DFT results

Q: What does r²SCAN+rVV10 with independent particles and HSE06's gap give for monoclinic Hg2As3Br (C2/c)?
A: The absorption coefficient at 1310 nm is 0.00 per μm.

Q: What does r²SCAN+rVV10 with independent particles and HSE06's gap give for orthorhombic Ca2HgAs2 (Cmc2_1)?
A: The absorption coefficient at 1310 nm is 0.16 per μm.